Simulation summary

AM05 predicts that Rb substituting for K in KO3Br (R3m) (1 in 7) (remark: doubtful: it includes the strain energy of another functional's geometry) has an energy of substitution of 0.0 eV. SevenNet-0 (machine-learned potential) predicts that substitutional calcium on the sodium site (Ca_Na) in elpasolite Cs2NaInF6 (on 1 of 4 sublattice sites) has an energy of substitution of -2.9 eV. PBE predicts that substitutional tin on the hafnium site (Sn_Hf) (4-fold site) in Hf4CN2 (No. 119) (on 1 of 20 sublattice sites) has an energy of substitution of 3.7 eV. r2SCAN+D3(BJ) predicts that substitutional indium on the titanium site (In_Ti) in SnTiS4 (No. 164) (on 1 of 4 sublattice sites) has an energy of substitution of 3.7 eV. PET-OMat-S (machine-learned potential) gives substitutional titanium on the tungsten site (Ti_W) in WMoN2 (No. 194) (on 1 of 8 sublattice sites) an energy of substitution of -3.1 eV. LDA gives substitutional gallium on the germanium site (Ga_Ge) (site 2 of 3) in Ge3Si3N8 (No. 6) (on 1 of 6 sublattice sites) (remark: doubtful: it includes the strain energy of another functional's geometry) an energy of substitution of 1.4 eV. r2SCAN predicts that V substituting for Ta in TaNbWP3 (P3m1) (1 in 4) (remark: doubtful: it includes the strain energy of another functional's geometry) has an energy of substitution of 0.4 eV. PBE gives substitutional selenium on the sulfur site (Se_S) in galena (PbS) (No. 225) (on 1 of 16 sublattice sites) an energy of substitution of 0.0 eV.